Computed values

Ti5Si3(0001)/Si(111) interface by r2SCAN meta-GGA (remark: an idealized interface; this method failed its lab check) → n-type Schottky barrier ΦBn 0.50 eV, Schottky barrier height for holes 0.28 eV
ZnS(110) contacted by WGe2 by r²SCAN with HSE06 band edges (remark: this method failed a lab check: a barrier's change between two contacts on one III–V crystal; this method failed a lab check: a barrier's change between two nitrides or other such compounds on Si or Ge) → Ec − EF at the interface 1.40 eV, EF − Ev at the interface 1.96 eV
Pd(111) on top of SnO2-terminated BaSnO3(001) by r²SCAN+rVV10 with HSE06 band edges → Ec − EF at the interface 0.57 eV
Ge(100) contacted by Ni2P by r²SCAN with HSE06 band edges (remark: this method failed its lab check) → Ec − EF at the interface 0.65 eV, EF − Ev at the interface 0.00 eV
amorphous Y0.6Zr0.4O1.7/GaN heterojunction by r²SCAN with hybrid band edges (remark: a learned potential made the glass; this method failed a lab check: barrier for electrons) → ΔEc (Y0.6Zr0.4O1.7 relative to GaN) 1.606 eV
CoAl(110) on top of ZrO2-terminated BaZrO3(001) by r²SCAN+rVV10 with HSE06 band edges → Ec − EF at the interface 1.72 eV
Re(0001) on Ta3N5(011) (pseudobrookite structure) by r²SCAN+rVV10 with HSE06 band edges → Ec − EF at the interface 0.40 eV
CoSi2(110)/Ta3N5(001) interface by r²SCAN+rVV10 with HSE06 band edges (remark: this method failed a lab check: a barrier's change between two metals on one substrate) → Ec − EF at the interface 1.07 eV, EF − Ev at the interface 1.16 eV
Pd(001) on top of HfSiO4(100) by r²SCAN+rVV10 with HSE06 band edges → Ec − EF at the interface 3.30 eV
monolayer MoSSe (Se side down) on Ti3C2Cl2 by r²SCAN+rVV10 with HSE06 band edges (remark: this method failed a lab check: a barrier's change between two contacts, against spectra) → Ec − EF at the interface 0.999 eV, EF − Ev at the interface 0.948 eV
TiN(001) on NaF(001) (rock salt structure) by r²SCAN+rVV10 with HSE06 band edges → Ec − EF at the interface 2.18 eV
diamond(100) contacted by Ti3Au by r²SCAN with HSE06 band edges (remark: this method failed its lab check) → Ec − EF at the interface 3.93 eV, EF − Ev at the interface 1.37 eV
c-BN(110) contacted by ReB2 by r²SCAN with HSE06 band edges (remark: this method failed its lab check) → Ec − EF at the interface 3.09 eV, EF − Ev at the interface 2.69 eV
AlN(000-1) contacted by VPt3 by r²SCAN with HSE06 band edges (remark: this method failed its lab check) → Ec − EF at the interface 3.03 eV, EF − Ev at the interface 2.58 eV
Si(100) contacted by LaOs2 by r²SCAN with HSE06 band edges (remark: this method failed its lab check) → Ec − EF at the interface 0.23 eV, EF − Ev at the interface 0.89 eV
diamond(100) contacted by HfNi2Ga by r²SCAN with HSE06 band edges (remark: this method failed its lab check) → Ec − EF at the interface 4.20 eV, EF − Ev at the interface 1.09 eV